Calculated properties

HSE06 hybrid DFT run on PtMoNb2 in Fm-3m, No. 225 finished: near-Fermi-level density of states (DOS, window half-width ≈ 0.2 eV) = 1.022 states/eV per atom, Fermi-surface average of v_F = 3.922 10⁵ m/s, G_H = 65.48 GPa, Hill Young's modulus E_H = 180.0 GPa, elastic stiffness constant C11 = 288.2 GPa, elastic stiffness constant C12 = 214.4 GPa
r2SCAN meta-GGA run on AuSrAs in P-6m2, No. 187 finished: near-Fermi-level density of states (DOS, window half-width ≈ 0.2 eV) = 0.196 states/eV per atom, Fermi-surface average of v_F = 3.817 10⁵ m/s
HISS run on Cd2Hg3Te5 in R3m finished: calculated minimum vertical band gap = 0.742 eV, hole effective mass (harmonic mean over directions) = 0.124 m_e
DFT (PBEsol) run on B6P2AsSb3 in P3m1, -0.8% biaxial strain in the (10-10) plane (remark: without LO-TO splitting) finished: highest phonon wavenumber at q = 0 (without LO–TO splitting) = 762 cm^-1
r2SCAN+rVV10 run on AlSc6N7 in Immm, No. 71, +1.6% (001) biaxial strain finished: atomic volume = 11 Å^3/atom
rMS-RPBEl run on ordered Cs3Au2Br0.5Cl0.5 in I4/mmm, No. 139 finished: conduction-band effective mass = 0.55 m_e
DFT (PBEsol) run on PtCoRuV in Pmmm, No. 47 finished: atomic volume = 13 Å^3/atom
mBEEF run on Na2RaSnSe4 in I-42m finished: heat of formation = -1.3 eV per atom